Calculated properties

According to GFN1-xTB (tight binding), zinc-blende Si0.5Ge0.5 has a relative energy vs. I212121 ordering of 19.82 meV per atom. According to LDA, GeSSe (space group Pc) (remark: doubtful: it includes the strain energy of another functional's geometry) has a relative energy vs. I212121 ordering of 1.032 meV per atom.